Simulation summary

a-GaZnO (Ga:Zn = 1:5), O atom (bonded to 1 Ga and 3 Zn; 3.66 Å from the defect) at interstitial H (charge -1; as a hydroxyl; nearest metals Zn at 2.5 Å, Zn at 2.5 Å, Zn at 2.8 Å, Zn at 2.9 Å and Ga at 3.0 Å)
functional: r²SCAN
remark: such values missed their lab check; a learned potential made the glass; metals trap two of the electrons, and in HSE06 such forms are almost never as stable as charge +1; includes a lasting rearrangement of the glass
¹⁷O quadrupole coupling constant (C_Q): 2.09 MHz
electric field gradient asymmetry parameter: 0.55